Formula; Symmetry; System; Functional; Remark; Surface energy σ [J/m^2]
Sc2Ni12P7; P-6; (12-31) surface, no spin; DFT (r2SCAN); -; 1.43
trigonal La7RhTi8Sb8O48(10-11) surface; P312; -; DFT (r2SCAN); may be polar; 0.95
YAlO3; Pnma; (100) surface; r2SCAN+rVV10; -; 1.92
MnI2; P-3m1; (0001) surface; r2SCAN+rVV10; -; 0.11